First-principles data

amorphous In-Ga-Zn oxide (In:Ga:Zn = 1:2:1), Zn atom (bonded to 4 O at 1.96 to 2.13 Å), defect-free, quenched sample 8 by r²SCAN with semicore states (remark: such values missed their lab check; a learned potential made the glass) => ⁶⁷Zn quadrupole coupling C_Q (eQV_zz/h) 42.5 MHz